With HSE06 hybrid DFT, we obtain for V_Zn^{×} (11-fold site) in SnZn8Au6 in R-3 (supercell size: 30 atoms, reference: pure elements) (remark: doubtful: it includes the strain energy of another functional's geometry) a formation energy of 0.85 eV. Calculations on a neutral P vacancy (site 1 of 2) in In3N2P in R3 (24-atom cell, from the pure elements) with rev-vdW-DF2 (remark: doubtful: it includes the strain energy of another functional's geometry) yield a formation energy of 1.29 eV. With r2SCAN+D4, we obtain for V_Ga^{×} in GaZnBa in Pnma (24-site supercell) a density of states within about 0.4 eV of the Fermi level of 0.546 states/eV per atom. With GGA-PBEsol, we obtain for the (110) face of RhSm in Pm-3m (film thickness 9.7 Å) a density of states within about 0.2 eV of the Fermi level of 5.177 states/eV per atom, a spin polarisation near the Fermi level of 85.21 % and a largest spin moment on one atom of 5.553 μB. Calculations on LiSb3O8 in P21/c with HISS yield a calculated widest gap near the Fermi level of 4.073 eV and a calculated gap between filled and empty levels of 4.073 eV. With DFT-LDA, we obtain for S_P (8-fold site) in Cu2La2P3 in P-1 (1/12 substitution) a density of states within about 0.4 eV of the Fermi level of 0.280 states/eV per atom. With PET-OMAD-S (machine-learned potential), we obtain for Sn4PbSTe4 in I4/mmm a bulk modulus of 44 GPa. Calculations on the (110) surface of HfTiCu in P4/nmm (8.6 Å film) with HSE06 hybrid DFT yield a calculated band gap of 0.00 eV. With PET-OMat-S (machine-learned potential), we obtain for NiCu2Hf in Pmn21 an energy of mixing from HfNi3 and HfCu3 in the Pmmn structure of 1.619 meV/atom. With r2SCAN meta-GGA, we obtain for a (10-10) film of La6GaSb2 (about 15 Å thick (on the ordered crystal's own axes)) a density of states within about 0.2 eV of the Fermi level of 1.285 states/eV per atom. With r2SCAN meta-GGA, we obtain for the (10-10) face of Ca6Ba in R-3 (film thickness 14.2 Å) a density of states within about 0.2 eV of the Fermi level of 1.339 states/eV per atom. Calculations on Ga3V in I4/mmm with WC yield a density of states within about 0.2 eV of the Fermi level of 0.250 states/eV per atom and a mean Fermi velocity of 2.211 10⁵ m/s. With HSE12, we obtain for HgAg2GeO2Te2 in C2 a mean electron effective mass of 0.12 electron masses. Calculations on the (100) face of Zn2AuBaSi in I4mm (film thickness 8.8 Å) with HSE06 hybrid DFT yield a work function of 3.42 eV. With r2SCAN meta-GGA, we obtain for Si substituting for Ga (site 4 of 5) in Ga5AlP2As4 in Pmm2 (1 in 10) a lattice constant a of 3.982 Å, a lattice constant b of 3.953 Å, a lattice constant c of 16.62 Å, a mean distance from the doped site to its 4 nearest neighbours of 2.340 Å and a change in volume per atom of -0.533 %. With rigid-ion Morse (force field), we obtain for the (11-20) surface of BaZrO3 in R-3c (11.8 Å film) (remark: doubtful) a surface energy of 2.14 J/m².